r2SCAN+rVV10 run on one Pt adatom on H/Si(100)-(2×1) with H–Si–Si–H dimers (remark: the adatom is metastable, as it's lower once it enters or rearranges the surface) finished: shortest adatom–Si bond length at the global-minimum site = 2.24 Å, perpendicular height over the clean surface's highest atom, in the most favorable site = 0.12 Å, q_Bader at the most stable adsorption site = -1.26 e, unsigned Hirshfeld spin moment of the adatom in its ground-state adsorption site = 0.00 μB